Simulation summary

isolated Mn atom on defective free-standing ML InSe (one V_Se, upper face), where it lands from below by r2SCAN+rVV10 => q_Bader(Mn) 0.79 e, Hirshfeld-partitioned spin magnetization on Mn 5.23 μB, total spin magnetic moment 5 μB, r_min(Mn–Se) 2.62 Å
TiAlN2 in I41/amd, Mn migration by the vacancy mechanism, an ordered alloy, on N's site, paired with a vacancy of N by r²SCAN => manganese Bader net charge in the minimum-energy state -1.93 e, magnetic moment of the manganese atom in the minimum-energy configuration 0.04 μB, ground-state relaxation volume 10.6 Å3, shortest Mn-Ti distance in the lowest-energy state 2.01 Å, shortest Mn-Al distance in the lowest-energy state 2.13 Å, shortest Mn-N distance in the lowest-energy state 2.41 Å
TiC in Fm-3m, Mn on Ti's site by r²SCAN => Mn Bader charge 1.30 e, magnetic moment on the Mn atom 2.56 μB, Ω_rel -2.6 Å3, shortest manganese-carbon distance 2.13 Å
single Mn atom on free-standing monolayer 1H-WS2 with a single W vacancy, where it lands by r2SCAN+rVV10 => q_Bader(Mn) 1.05 e, Hirshfeld-partitioned spin magnetization on Mn 1.68 μB, total spin magnetic moment 1 μB, r_min(Mn–S) 2.29 Å, r_min(Mn–W) 3.09 Å
one Mn atom on suspended graphene with a C mono-vacancy under 2% tensile biaxial strain, where it lands by r2SCAN+rVV10 => q_Bader(Mn) 1.05 e, Hirshfeld-partitioned spin magnetization on Mn 2.84 μB, total spin magnetic moment 3 μB, r_min(Mn–C) 1.83 Å
lone manganese atom on a free-standing one-layer 1T-PtS2 membrane with one missing S atom in the top face, where it lands from below by r2SCAN+rVV10 => q_Bader(Mn) 1.16 e, Hirshfeld-partitioned spin magnetization on Mn 4.46 μB, total spin magnetic moment 5 μB, r_min(Mn–S) 2.29 Å, r_min(Mn–Pt) 2.52 Å